ZrWC (P3m1), neutral Hᵢ defect, 27-atom cell; PBE; density of states within about 0.4 eV of the Fermi level 0.499 states/eV per atom